Calculated properties

Formula & Space group & Functional & Theoretical smallest direct gap [eV] \\
\hline
KCaBr3 & Cmcm & DFT-r2SCAN & 5.214 \\